{"compound": "Cr2O3", "space_group": "R-3c", "method": "revPBE+D3", "remark": "without LO-TO splitting", "ω_max(Γ) [cm-1]": 638}